DFT results

ZrNb2MoN4 (No. 10), +1.6% strain along the [010] axis, no transverse cell relaxation
functional: MACE-MPA-0 (machine-learned potential)
strain energy: 4.154 meV atom⁻¹
stress along the uniaxial loading direction (positive for tension): 7.251 GPa

SiSn (R3m)
functional: PBEsol
average DOS within approximately ±0.4 eV of the Fermi level: 0.168 states/eV per atom

Ga5AlN6 (No. 156)
functional: PET-OMAD-S+D3(BJ) (machine-learned potential)
enthalpy of formation: -0.8 eV per atom

Sn3SSe5 (No. 156)
functional: optB88-vdW
elastic stiffness constant C13: 17.56 GPa
elastic stiffness constant C33: 28.06 GPa
elastic stiffness constant C44: 9.34 GPa
Voigt-Reuss-Hill Poisson ratio ν_VRH: 0.268

ordered Ta0.5Nb0.5C (No. 174), at 7.5 GPa
functional: PBE
theoretical bandgap energy: 0.0 eV

GaSb (No. 205), at 2 GPa
functional: PBEsol
average DOS within approximately ±0.4 eV of the Fermi level: 0.175 states/eV per atom
enthalpy difference with respect to wurtzite: 40.54 meV atom⁻¹

Co3NiSi8 (No. 221), at 4 GPa
functional: PBE
cell volume per atom: 13 Å3/atom

RbGaF4 (No. 119), at the lattice parameters of CsGaF4
functional: LDA
mean NN distance: 1.967 Å
mean bond length between the Rb site and its 8 nearest neighbours: 2.913 Å